Calculated properties

## migration of Ga atoms through the bulk copper lattice
RPBE results
remark: the same calculation in r2SCAN missed its lab check
overall diffusion activation energy (migration plus any defect formation): 1.61 eV